Simulation summary

CoBC in P-6m2
functional: SevenNet-l3i5 (machine-learned potential)
remark: doubtful: it relaxed to a cell whose proportions differ from the given one's by over 8%
volume: 7 Å³/atom

Fe3Si (triiron silicide) in Pm-3m
functional: DFT-PBE
lowest optical phonon at the zone centre (negative if imaginary): 207.7 cm⁻¹